Simulation summary

With r2SCAN molecular dynamics, we obtain for one impact of a neutral 25 eV N atom on bare Si(100), with buckled dimers (p(2×2)) (incident along the normal, on a line that passes 1.79 Å from Si at the top and 0.84 Å from Si 1.4 Å below the top, slab at 0 K, depths below the host's highest atom, negative above it) (remark: one trajectory, not a mean) a gain in potential energy (at 0.5 fs) of -0.05 eV, a gain in potential energy (at 3.9 fs) of -0.15 eV, a gain in potential energy (at 7.3 fs) of -0.50 eV, a gain in potential energy (at 10.6 fs) of -1.33 eV, a gain in potential energy (at 13.9 fs) of -2.98 eV and a gain in potential energy (at 17.1 fs) of -2.66 eV.
With optB88-vdW//rev-vdW-DF2, we obtain for SiFI3/C54-TiSi2(131) (Si/Ti-terminated, axis convention a < b < c) (remark: the same calculation in rev-vdW-DF2 missed its lab check on binding energies; an adsorbate has partly split; close to its periodic image, so may depend on the cell's size; some starts fell apart, so it may be short-lived) a harmonic free energy of adsorption at 10 Pa (200 °C) of -1.40 eV, a harmonic free energy of adsorption at 10 Pa (300 °C) of -1.14 eV and a harmonic free energy of adsorption at 10 Pa (400 °C) of -0.88 eV.
With PBEsol ΔSCF on r2SCAN+rVV10 geometries, we obtain for a surface Hf atom (bonded to 7 O, and to N of the adsorbate; 1.9 Å below the adsorbate-free surface's top heavy atom) beside reacted W(NtBu)2(NMe2)2 (turned into C12H31N4OW (with OH from the slab, on Hf and O)) on monoclinic HfO2(-111) hydroxylated to 2.3 bridged and 2.3 terminal OH groups/nm² (adsorption density 0.57 nm⁻²) (remark: its lab check passed, but had no case like this; other products may be lower; less sure for a transition metal in a compound) a core-level Hf 4f7/2 binding-energy shift (relative to the substrate's own line) of 0.12 eV.
Calculations on a defect pair of a Be-on-Ga substitution and an In-on-Ga substitution in wurtzite gallium mononitride in No. 186 (q = 0, S = 1/2, approximately C1 symmetry) with PBEsol on HSE06 geometries yield a net spin on all the Be atoms of 0.00 electrons, a net spin on all the Ga atoms of 0.00 electrons, a net spin on all the In atoms of 0.00 electrons and a net spin on all the N atoms of 0.99 electrons.
With HISS, we obtain for an As-on-Ga substitution in monoclinic gallium sesquioxide (on Ga bonded to 6 O at 2.00 Å on average, magnetization 1 μB per cell at charge +1 and 0 μB per cell at charge 0, not the lowest-energy form at charge +1) (remark: one charge is never the lowest (negative U); the host also self-traps holes; such values missed their lab check) a vertical emission energy if radiative (hole capture at charge 0) of 1.72 eV and a vertical photoionization energy (hole release from charge +1) of 4.69 eV.
With G0W0@ωB97X-D3(BJ)//ωB97X-D3(BJ), we obtain for gaseous GaH2(SiMe3) (name: dihydrido(trimethylsilyl)gallium) (remark: not checked against measurements) a binding energy of occupied level 2 (counted from the highest, with levels of like energy grouped) of 10.6 eV, a binding energy of occupied level 3 (counted from the highest, with levels of like energy grouped) of 11.1 eV, a binding energy of occupied level 4 (counted from the highest, with levels of like energy grouped) of 13.8 eV, a binding energy of occupied level 5 (counted from the highest, with levels of like energy grouped) of 14.2 eV, a binding energy of occupied level 6 (counted from the highest, with levels of like energy grouped) of 14.4 eV and a binding energy of occupied level 7 (counted from the highest, with levels of like energy grouped) of 14.8 eV.
With hybrid DFT (HSE06), we obtain for a Cu-on-La substitution in A-lanthanum sesquioxide (charge +1, spin 1/2, about C1 symmetry, nucleus: La with 7 O at 2.33 to 2.78 Å, 2.78 Å from the atom with the most spin) (remark: a lower, rearranged state exists) a net spin on the atom (in its Voronoi cell) of -0.005 electrons, a net p spin on the atom (in its PAW sphere) of -0.001 electrons, a net d spin on the atom (in its PAW sphere) of -0.002 electrons and a net f spin on the atom (in its PAW sphere) of -0.001 electrons.
Calculations on a freestanding (011)-oriented ZrO2 thin film 8 cation layers thick, cut from the ferroelectric orthorhombic Pca2_1 phase (bulk P along [001], HCl surface density of 1 per 38 Å² on each of the two faces) with r2SCAN on r2SCAN+rVV10 geometries (remark: not checked against measurements; includes the effect of the field from its faces' net charge; the bare film is only metastable; it may have no barrier to the lower form; only metastable) yield an energy change from the bare film (per HCl taken up, negative if favorable) of -2.253 eV.
Calculations on the reaction H2(g) + Cl* → H* + HCl(g) (exchange with a surface group; the molecule's H atom bonds to the surface group's Cl atom, and the rest of the molecule stays on the surface) at a surface In atom on otherwise clean InP(001)-2×4 with mixed dimers (a neighbouring P bears H, 2.77 nm² cell) with HSE06-D3(BJ)//r2SCAN+rVV10 (remark: not checked against measurements) yield an adsorption energy before reaction (negative if bound) of -0.09 eV, a reaction energy (from the separated reactants to the separated products) of 1.19 eV, a reaction energy (from the separated reactants to the adsorbed products, before desorption) of 0.91 eV and a desorption energy of the gaseous product of 0.28 eV.
Calculations on an In atom (bonded to 5 O at 2.08 to 2.18 Å) in amorphous In-Zn oxide (In:Zn = 5:1) (defect-free, quenched sample 6) with HSE06 on r2SCAN geometries (remark: such values missed their lab check, which had only other elements; a learned potential made the glass) yield a quadrupole coupling C_Q of ¹¹⁵In of 225 MHz.
Calculations on a Mo-on-Al substitution in wurtzite aluminium nitride (defect charge -1, spin magnetic moment 4 μB) with DFT (r2SCAN) yield a displacement of Mo from the lattice site of 0.14 Å.
With DFT (LDA), we obtain for tetragonal (P42/nmc) Hf0.5Zr0.5O2 doped with Ca on 3.12% of the cation sites, with compensating vacancies on 1.56% and uncompensated vacancies on 1.56% of the O sites (unstressed, disorder represented by a single Zr16Hf15CaO62 quasirandom cell) (remark: not checked against measurements) a mean optical permittivity of 5.62.
With r2SCAN+rVV10//rev-vdW-DF2, we obtain for the reaction 2 Ru(Me-amd)2(CO)2(g) + 3 SiH4(g) → Ru2Si3(s) + 4 CH3NCCH2(g) + 2 C2H4(g) + 4 CO(g) + 4 H2(g) + 4 NH3(g) (Me-amd: N,N'-dimethylacetamidinate) (remark: this method missed its lab check, putting depositions too far uphill) an electronic reaction energy of 6.76 eV, a reaction free energy with each gas at 1 bar (200 °C) of -2.90 eV, a reaction free energy with each gas at 1 bar (300 °C) of -4.77 eV and a reaction free energy with each gas at 1 bar (400 °C) of -6.63 eV.
Calculations on antimony as a solute on the (100) face of Cu (copper) in No. 225 (surface: vicinal (9 -1 1) (no reconstruction), step-edge direction: [011], terrace width: 11.4 Å, coverage: 1 Sb per 7.6 Å of step, Sb site: terrace adatom) with DFT (PBEsol) yield a height above the unrelaxed terrace of 1.77 Å and a shortest Sb-Cu distance of 2.54 Å.
Calculations on a freestanding 1.14-nm-thick (001)-oriented thin film of TaP (tantalum monophosphide) in No. 109 (8-atomic-layer slab, asymmetric termination, ordered Cl adsorption on the Ta-terminated top side at a coverage of 9 × 10¹⁴ atoms/cm²) with DFT (r2SCAN) (remark: not checked against measurements; for the clean film: magnetic here, unlike the bulk, perhaps spuriously) yield an adsorption energy per Cl atom (against ½ Cl2, negative if bound, without zero-point energy) of -3.62 eV.
Calculations on the reaction WH2Cp2* + H* → WHCp2* + H2* on W(110) with harmonic transition-state theory on RPBE//rev-vdW-DF2 (remark: an adsorbate's ring lies on the surface, and has nearly left its metal; the barrier may be far too high, as the path may not begin at the reactant's lowest pose) yield a log10 of the forward rate constant in s⁻¹ (200 °C, per site at unit coverages) of -6.1, a log10 of the forward rate constant in s⁻¹ (300 °C, per site at unit coverages) of -2.5, a log10 of the forward rate constant in s⁻¹ (400 °C, per site at unit coverages) of -0.1 and a log10 of the backward rate constant in s⁻¹ (300 °C, per site at unit coverages) of 3.0.